DFT results

When ordered Al0.75Ga0.25As (P-43m, cubic) is calculated with PBEsol, the frequency of the highest optical mode at Γ in the computed cell is 371.5 cm⁻¹. When the ordered Sc0.5Ga0.5N (100) surface (Pmn21, orthorhombic) (5.0 Å film) is calculated with PBEsol, the electron affinity is 2.68 eV.